hybrid DFT (HSE06) predicts that LiAlS$_2$ (lithium aluminum disulfide) (P3m1) (+1.5% isotropic strain within the (0001) plane) has a calculated VBM–CBM gap of 2.54 eV.
optB86b-vdW gives NbWS$_4$ (P$\bar{6}$m2) (+2% isotropic strain within the (0001) plane) a calculated VBM–CBM gap of 0.00 eV.